According to PBEsol+D3(BJ), Cl_Te in tellurium-I (1 out of 27) (remark: doubtful: it includes the strain energy of another functional's geometry) has a substitution energy of -0.35 eV.

According to PET-OMat-S+D3(BJ) (machine-learned potential), I_Se in stannite CZTSe (1 out of 20) has a substitution energy of 0.45 eV.

According to DFT-PBE, La_Ba (13-fold site) in Sc2Ba3S6 in Fmmm, No. 69 (1 out of 9) (remark: doubtful: it includes the strain energy of another functional's geometry) has a substitution energy of 0.46 eV.

According to SevenNet-l3i5 (machine-learned potential), La substituting for Lu in Lu2CoAl8 in Cmmm (1 in 6) has a substitution energy of 0.48 eV.

According to rev-vdW-DF2, Cr_Fe in iron(II) iodide in P-3m1, No. 164 (1 out of 8) has a substitution energy of -0.48 eV.

According to r2SCAN+rVV10, Fe_V in cubic trivanadium silicide (1 out of 24) (remark: doubtful: it includes the strain energy of another functional's geometry) has a substitution energy of 0.10 eV.

At the DFT-PBEsol level, Zn_Co in CoMnTe in F-43m, No. 216 (1 out of 8) (remark: doubtful) shows a substitution energy of 1.85 eV.

According to DFT-PBE, Si_Ti in TiZrHf2O8 in I-4, No. 82 (1 out of 4) has a substitution energy of 1.07 eV.

According to DFT (LDA), Ga substituting for Sn in SnPtS2Se2 in P3m1 (1 in 4) (remark: doubtful: it includes the strain energy of another functional's geometry) has a substitution energy of -0.27 eV.

According to DFT-PBEsol, As substituting for Ge in GeSi7 in Pm (1 in 4) (remark: doubtful: it includes the strain energy of another functional's geometry) has a substitution energy of 0.42 eV.

At the SevenNet-0+D3(BJ) (machine-learned potential) level, Pb_In in beta-indium monoselenide (1 out of 16) shows a substitution energy of 0.53 eV.

At the rSCAN level, Bi_Pb in SnPb2S3 in P-3m1, No. 164 (1 out of 8) (remark: doubtful: it includes the strain energy of another functional's geometry) shows a substitution energy of 1.26 eV.

According to DFT-PBEsol, Sr substituting for Ca in Ca2BiNbO6 in Amm2 (1 in 8) has a substitution energy of 0.00 eV.

At the DFT-PBEsol level, P_Ge (next to 4 Si) in SnSi4Ge5 in Cm, No. 8 (1 out of 15) shows a substitution energy of 0.43 eV.

According to MACE-MPA-0 (machine-learned potential), Cd_In in In2Ag9Au in P4/mmm, No. 123 (1 out of 4) has a substitution energy of -0.03 eV.

At the PET-OMat-S (machine-learned potential) level, Al_Si (next to 6 Co and 3 Pd) in PdCoSi in P-62m, No. 189 (1 out of 9) shows a substitution energy of 0.81 eV.

According to DFT-PBE, C_B in AlB2-type yttrium diboride in P6/mmm, No. 191 (1 out of 16) (remark: doubtful: it includes the strain energy of another functional's geometry) has a substitution energy of 0.54 eV.

According to DFT-PBEsol, Cs_Ba in WNiSrBaO6 in F-43m, No. 216 (1 out of 4) (remark: doubtful) has a substitution energy of 4.79 eV.

According to DFT (LDA), Zn substituting for Li (4-fold site) in LiH2N in C2 (1 in 8) (remark: doubtful: it includes the strain energy of another functional's geometry) has a substitution energy of 2.66 eV.

At the PET-OMAD-S (machine-learned potential) level, Ga_Al in AlRh3 in P6_3/mmc, No. 194 (1 out of 6) shows a substitution energy of 0.70 eV.

According to DFT-PBE, Br substituting for S in Zn2SSe in Pmn21 (1 in 8) (remark: doubtful: it includes the strain energy of another functional's geometry) has a substitution energy of 1.68 eV.

At the DFT-PBEsol level, O_N (site 2 of 4) in Ti8N5 in P-4m2, No. 115 (1 out of 10) shows a substitution energy of -1.49 eV.

According to DFT-PBE, Pb_In in In2Y3N5 in R-3m, No. 166 (1 out of 6) has a substitution energy of 2.02 eV.

According to DFT (r2SCAN), V substituting for Ti in TiW7 in P2/m (1 in 4) has a substitution energy of 0.00 eV.

According to DFT-PBEsol, Ga substituting for Al (next to 8 Al, 1 Nb, 1 Ti and 2 W) in TiNbW2Al12 in Fmmm (1 in 24) has a substitution energy of 0.12 eV.

According to DFT (r2SCAN), In_Pt in PtSnSe4 in Imma, No. 74 (1 out of 4) has a substitution energy of 0.23 eV.

At the SevenNet-l3i5+D3(BJ) (machine-learned potential) level, Al_Pb in CdPbI4 in R-3m, No. 166 (1 out of 4) shows a substitution energy of 0.33 eV.

At the DFT (LDA) level, Ag substituting for Zn (site 3 of 3) in Mg2Zn3Te5 in Cm (1 in 9) (remark: doubtful: it includes the strain energy of another functional's geometry) shows a substitution energy of 1.30 eV.

At the TPSS level, Mg_Ga in AlGaIn2Sb4 in P-4m2, No. 115 (1 out of 4) (remark: doubtful: it includes the strain energy of another functional's geometry) shows a substitution energy of -0.01 eV.

According to DFT (r2SCAN), Ga_Sn in SnGe2SiO8 in C2/m, No. 12 (1 out of 4) has a substitution energy of 0.78 eV.

According to PBE+D3, N_O (site 3 of 3) in GeSn3O8 in Immm, No. 71 (1 out of 16) (remark: doubtful: it includes the strain energy of another functional's geometry) has a substitution energy of 4.15 eV.

According to MACE-MPA-0 (machine-learned potential), Au_Ca in CdCaF4 in R-3m, No. 166 (1 out of 4) has a substitution energy of 10.01 eV.